First-principles data

Within PBEsol on rescaled r2SCAN geometries, cleavage through a sheet of P on Mo sites in the (100) plane of Mo (space group Im-3m) (2.52 P per nm² or 1 per 4 primitive cells of the plane, neutral cell, cut between atomic planes 1.58 Å apart) (remark: the same calculation in r2SCAN missed its lab check; may be of another magnetic state) is found to have a relaxed ΔW_sep per P atom (bulk-to-surface E_seg, negative if embrittling) of -1.99 eV and a relative change in relaxed work of separation with respect to the pure crystal of -11.5 %.